DFT results

HSE06 ΔSCF on r2SCAN+rVV10 geometries run on amorphous Al2O3 with a surface OH density of 7.2 nm⁻², surface Al atom (bonded to 4 O, and to Si of the adsorbate; 1.4 Å below the adsorbate-free surface's top heavy atom) beside reacted SiH2 (turned into H3OSi (with OH from the slab, on Al)), adsorbate coverage of 0.90 per nm² (remark: its lab check passed, but had no case like this; one small patch, and a learned potential made the glass; the surface is metastable, as it has a lower form; other products may be lower) finished: Al 2p3/2 BE shift from the substrate signal = 0.06 eV
r2SCAN ΔSCF on r2SCAN+rVV10 geometries run on bare RuAl(110), surface Al atom (bonded to 6 Ru and 4 Al, and to Ta of the adsorbate; level with the adsorbate-free surface's top heavy atom) beside intact adsorbed TaF5, coverage 1.00 per nm² (remark: its lab check passed, but had no case like this) finished: Al 2p3/2 BE shift from the substrate signal = 0.18 eV, initial-state part of BE(Al 2p3/2) − BE(substrate Al 2p3/2) = 0.38 eV, final-state contribution to the Al 2p3/2 core-level shift relative to the substrate peak = -0.20 eV
r2SCAN ΔSCF on r2SCAN+rVV10 geometries run on bare Si(100), with buckled dimers (p(2×2)), Al atom (in AlCl2; bonded to 2 Cl, and to Si of the surface) of reacted AlMeCl2 (split into AlCl2 (on Si) and CH3 (on Si)), coverage 0.85 per nm² (remark: not checked against measurements; other products may be lower) finished: core-level Al 2p3/2 binding-energy shift (relative to Al bonded to C and 2 Cl in gaseous AlMeCl2) = -1.80 eV, initial-state part of the Al 2p3/2 shift (relative to Al bonded to C and 2 Cl in gaseous AlMeCl2) = 0.77 eV, final-state (screening) part of the Al 2p3/2 shift (relative to Al bonded to C and 2 Cl in gaseous AlMeCl2) = -2.57 eV
r2SCAN ΔSCF on r2SCAN+rVV10 geometries run on pristine NiAl(110), surface Al atom (bonded to 6 Ni and 4 Al, and to B of the adsorbate; 0.1 Å above the adsorbate-free surface's top heavy atom) beside intact adsorbed BH3, adsorbate coverage of 1.08 per nm² (remark: its lab check passed, but had no case like this) finished: Al 2p3/2 BE shift from the substrate signal = 0.20 eV, initial-state part of BE(Al 2p3/2) − BE(substrate Al 2p3/2) = 0.26 eV, final-state contribution to the Al 2p3/2 core-level shift relative to the substrate peak = -0.06 eV